DFT results

When ordered Na0.75Li0.25Cl (Pm-3m) is calculated with DFT-LDA (remark: doubtful: the cell and its end members may not have kept one structure), the energy relative to the composition-weighted average of LiCl and NaCl in their Fm-3m forms is 27.38 meV per atom.